Q: What does r2SCAN+rVV10 give for one H2 molecule in amorphous SiO2 with one OH group to six Si (modelled as Si36O75H6) (at one cell's bottleneck, in a ring of 9 Si and 9 O atoms, centred 1.75 Å from the nearest atom of the undisturbed glass, closest contact H to H 2.06 Å) (remark: the glass is a bond-switching model)?
A: The length of the diffusive jump over the energy barrier is 5.0 angstrom, the largest net host-atom displacement for the hop across the barrier is 0.1 angstrom, the hopping barrier for that one jump from its shallower minimum, using coarser settings is 0.27 eV and the ETS − E(deeper site) for that single hop at coarser settings is 0.42 eV.

Q: What does r2SCAN+rVV10 give for one N2 molecule in a-SiO2 (normal density, bond-switching model) (at one cell's bottleneck, in a ring of 8 Si and 8 O atoms, centred 2.03 Å from the nearest atom of the undisturbed glass, closest contact N to O 2.52 Å) (remark: the glass is a bond-switching model; the top is approximate, as no saddle converged)?
A: The length of the diffusive jump over the energy barrier is 6.2 angstrom, the largest net host-atom displacement for the hop across the barrier is 0.0 angstrom, the hopping barrier for that one jump from its shallower minimum, using coarser settings is 1.26 eV and the ETS − E(deeper site) for that single hop at coarser settings is 1.27 eV.